{"formula": "missing O atom near the interface of amorphous La2O3 with amorphous HfO2", "case": "3.2 Å from interface 2 in a-HfO2, coordinated by 3 Hf", "xc": "HISS", "remark": "one site in one model; the glass itself may hold the carrier; the same calculation in HSE06 missed its lab check", "(0/-1) charge transition level above the VBM of amorphous La2O3 [eV]": 4.58, "(-1/-2) charge transition level above the VBM of amorphous La2O3 [eV]": 4.91}
{"formula": "interstitial O near the interface of amorphous La2O3 on amorphous SiO2", "case": "2.0 Å into the amorphous SiO2 from interface 1, bonded to 1 La + 1 O + 1 Si at charge 0, bonded to 2 Si at charge -2", "xc": "HSE06 hybrid DFT", "remark": "one site in one model; includes a wider rearrangement of the stack; not converged with the cell's size; this method missed its lab check", "(0/-2) charge transition level above the VBM of amorphous La2O3 [eV]": 0.95, "E_C − E_t (0/-2, a-La2O3) [eV]": 3.77, "(0/-2) charge transition level above the VBM of amorphous SiO2 [eV]": 2.98, "E_C − E_t (0/-2, a-SiO2) [eV]": 4.49}